DFT results

Fe-Co compound Fe3Co2 in R-3m by r²SCAN → 3d-projected electron count per Fe site in the occupied bands 6.7, centroid of the occupied Fe 3d PDOS (E_F = 0) -2.99 eV, 3d-projected electron count per Co site in the occupied bands 7.7, centroid of the occupied Co 3d PDOS (E_F = 0) -2.94 eV
Ca-La-Sn compound Ca3LaSn2 in Pmc2_1 by r²SCAN (remark: metallic, and in good metals electrons carry most of the heat) → B/G 1.86, longitudinal elastic wave velocity (v_l) 3.96 km s⁻¹, transverse acoustic velocity 2.22 km s⁻¹, average sound velocity 2.47 km s⁻¹, Debye temperature θ_D 230 K, amorphous limit of the lattice thermal conductivity 0.46 W m⁻¹ K⁻¹
La-Au-Ga-Sn compound La2Au3Ga4Sn in P-4m2, 119Sn Mössbauer spectroscopy by r²SCAN → tin isomer shift referenced to SnO2 or CaSnO3 1.99 mm/s, quadrupole splitting (QS) at the Sn site 1.29 mm/s, V_zz at the Sn nucleus -15.6 ×10²¹ V/m², asymmetry parameter of the electric field gradient at Sn 0.00
Mg2Ni3Sn in R-3m by r²SCAN → formation energy -0.20 eV atom⁻¹
Rh-Pt compound Rh5Pt3 in Cmmm by r²SCAN → absorptive part ε_2 of the interband dielectric function averaged from 800 to 2500 nm 60
tungsten cobalt phosphide (W2Co3P) in P6_3/mmc by r²SCAN → ω_p 3.14 eV, v_F,rms 2.32 ×10⁵ m/s, resistivity–mean free path product (ρλ) 12.7 ×10⁻¹⁶ Ω m², lowest plasma frequency ω_p 2.96 eV, highest plasma frequency ω_p in any direction 3.48 eV, best-axis ρλ 10.6 ×10⁻¹⁶ Ω m²
sodium magnesium plutonium sulfide (Na2MgPuS4) in P2/m by r²SCAN → formation energy -1.67 eV atom⁻¹
C26H28N6O4S2 in P-1 by r²SCAN+rVV10 → cell volume per atom 9.2 Å^3/atom
HgGa2Po4 in I-4 by r²SCAN+rVV10 → calculated E_g^dir 0.13 eV, calculated band gap with SOC 0.00 eV
CsCrSe3 in P-1 by HSE → calculated band gap 0.80 eV
Gd2GeAt2 in R-3m by r²SCAN+rVV10 → ΔE_hull 0.0 meV atom⁻¹, density 7.75 g/cc, formation energy with SOC -1.158 eV atom⁻¹
AgSbTeO6 in P-31c by r²SCAN → 4d-projected electron count per Ag site in the occupied bands 9.9, Ag 4d-band center vs. VBM (occupied states) -1.01 eV, 5s-projected electron count per Sb site in the occupied bands 0.7, Sb 5s-band center vs. VBM (occupied states) -9.48 eV, 5p-projected electron count per Sb site in the occupied bands 1.1, Sb 5p-band center vs. VBM (occupied states) -6.04 eV